{"compound": "Cd3RhO6", "space_group": "Ia-3", "method": "r2SCAN", "density ρ [g/cm3]": 6.83, "E_compound − E_competing phases [meV per atom]": 124, "E_coh [eV per atom]": 3.49}
{"compound": "Sn2SbO6", "space_group": "Cc, #9", "method": "r2SCAN+rVV10", "density ρ [g/cm3]": 6.83, "E_compound − E_competing phases [meV per atom]": 27, "E_coh [eV per atom]": 4.78}
{"compound": "Ta2N (ditantalum nitride)", "space_group": "I4_1/amd, #141", "method": "r2SCAN", "density ρ [g/cm3]": 15.83, "E_coh [eV per atom]": 7.84, "N(E_F) [per eV per atom]": 0.363, "experiment": "Ta2N (P63/mmc): cohesive energy = 7.98 eV per atom (atomization enthalpy at 298 K, thermochemical cycle); Ta2N (hexagonal): density = 15.8 g/cm³"}
{"compound": "Mo5Si2", "space_group": "P2", "method": "r2SCAN", "density ρ [g/cm3]": 8.75, "E_compound − E_competing phases [meV per atom]": 49, "E_coh [eV per atom]": 5.66, "N(E_F) [per eV per atom]": 0.46}